Simulation summary

According to LDA, the neutral V_P defect (site 2 of 2) in monoclinic Ga3Al2P2As3 (#8) (30-atom cell, from the pure elements) (remark: doubtful: it includes the strain energy of another functional's geometry) has a ΔEf of 3.6 eV.
At the r²SCAN level, monoclinic Hf4Nb2Al3C3 (#15) shows a near-Fermi-level density of states (DOS, window half-width ≈ 0.4 eV) of 0.332 states/eV per atom.
At the r²SCAN level, the neutral V_S defect (next to 1 As and 2 In) in a sheet of InAsS3 (20-atom cell) shows a distance between the outermost atomic planes of 6.660 Å, a mean outward NN displacement Δr around the defect of -0.207 Å and a greatest distance moved by any host atom of 0.744 Å.
At the HISS level, tetragonal BaCrS2 (#129) shows a largest atomic spin magnetic moment of 3.459 μ_B.
At the vdW-DF level, the (100) surface of WRhPtNi (I-4m2) (9.5 Å film) (remark: doubtful: it includes the strain energy of another functional's geometry) shows a surface energy of 2.5 J m-2.
At the r2SCAN+D3(BJ)-ATM level, orthorhombic trilithium niobate (#31) (remark: doubtful) shows a harmonic mean of the directional hole effective masses of 3.503 m₀.
According to PBEsol+SOC, the (0001) face of hexagonal RhCo3 (#194) (4.1 Å film) has a calculated band gap of 0.0 eV.
At the r²SCAN level, trigonal LaAuPH (#156) shows a unit-cell edge length a of 4.242 Å, a c-axis lattice parameter of 4.562 Å, a ρ of 8.591 g/cc, a ⟨dNN⟩ of 2.150 Å and a P–neighbour distance averaged over the 3 closest atoms of 2.515 Å.
According to HSE, the (100) surface of MnCo5Zn2 (I4/mmm) (10.0 Å film) has a magnetic moment of 1.6 μB/atom.
According to r²SCAN, Al substituting for Si (site 3 of 3) in Ca2PtPd3Si4 (C222) (1 in 12) has a near-Fermi-level density of states (DOS, window half-width ≈ 0.4 eV) of 0.414 states/eV per atom.
At the LDA level, the Ir_Rh defect in cubic RhZn7 (#225) (1 in 4) shows a substitution energy E_sub of 0.5 eV.
According to r2SCAN+SOC, the neutral Rh_Ge defect in rhombohedral YRhAl4Ge2 (#166) (32-atom cell) has a near-Fermi-level density of states (DOS, window half-width ≈ 0.4 eV) of 0.293 states/eV per atom.
At the PET-OMat-S+D3(BJ) (machine-learned potential) level, Ca3HfTi2Ir3Ga3 (Imm2) shows a V/N of 17 Å³ per atom.
According to GGA-PBEsol, the neutral V_Si defect in cubic Ca3Ni4Si4 (#217) (33-atom cell) has a near-Fermi-level density of states (DOS, window half-width ≈ 0.4 eV) of 0.511 states/eV per atom.
At the mBEEF level, Hg substituting for Al (4-fold site) in BaPt2Al2 (Cmme) (1 in 12) shows a near-Fermi-level density of states (DOS, window half-width ≈ 0.4 eV) of 0.503 states/eV per atom.
According to r²SCAN, the (110) face of tetragonal TiCoAgAl (#99) (4.0 Å film) has a WF of 4.3 eV.
According to r2SCAN+D3(BJ), the Ta_V defect in 1T-vanadium(IV) telluride (1 in 9) has a near-Fermi-level density of states (DOS, window half-width ≈ 0.4 eV) of 0.617 states/eV per atom, a spin polarization near the Fermi level of 62.79 % and a largest atomic spin magnetic moment of 1.732 μ_B.
According to HSE, hexagonal Cr4GeC2As (#187) has a calculated band gap of 0.0 eV.
At the HSE06+D3 level, a sheet of TeSe2 (C2) (3 layers) shows a ⟨dNN⟩ of 2.431 Å, a distance between the outermost atomic planes of 10.05 Å and an average spacing between adjacent layers of 4.143 Å.
At the rev-vdW-DF2 level, the Cu_Ir defect in cubic BaIr2 (#212) (1 in 16) shows a near-Fermi-level density of states (DOS, window half-width ≈ 0.4 eV) of 0.614 states/eV per atom.
At the GGA-PBEsol level, a (010)-oriented film of RuIrCo3 (about 7 Å thick (on the ordered crystal's own axes)) shows a near-Fermi-level density of states (DOS, window half-width ≈ 0.2 eV) of 1.562 states/eV per atom, a spin polarization near the Fermi level of -18.89 % and a largest atomic spin magnetic moment of 1.454 μ_B.
At the LDA level, orthorhombic Au2Ag3 (#71) shows a near-Fermi-level density of states (DOS, window half-width ≈ 0.2 eV) of 0.265 states/eV per atom.
According to optB88-vdW, the Bi_Ge defect (site 2 of 3) in orthorhombic Ge2Si (#20) (1 in 32) (remark: doubtful: it includes the strain energy of another functional's geometry) has a substitution energy E_sub of 1.1 eV.
According to r²SCAN, Sb substituting for Sn (next to 1 Ge and 3 Sn) in Sn2GeSi (P63mc) (1 in 16) has a near-Fermi-level density of states (DOS, window half-width ≈ 0.4 eV) of 0.236 states/eV per atom.